Crystal & Case & Method & Remark & ²⁹Si principal hyperfine coupling constant (smallest in magnitude) [MHz] & ²⁹Si hyperfine parameter A$_2$ (principal values ordered by magnitude) [MHz] & Silicon-29 hyperfine interaction along the principal axis of strongest coupling [MHz] \\
\hline
4H-carborundum & $\mathrm{B_{C}}$–$\mathrm{P_{C}}$ complex, 4H polytype, charge +1, spin 1/2, on the quasi-cubic site of C and the quasi-cubic site of C, about C1 symmetry, nucleus: Si with 3 C at 1.88 to 1.89 Å and 1 B at 1.94 Å, 1.94 Å from the atom with the most spin, mean of 2 alike & hybrid DFT (HSE06) & the isotropic part lacks core polarization & 17.5 & 18.2 & 19.2 \\